Computed values

1. Li2ZrMoO6 (R3): revTPSS (remark: doubtful: it includes the strain energy of another functional's geometry) enthalpy of formation -2.4 eV per atom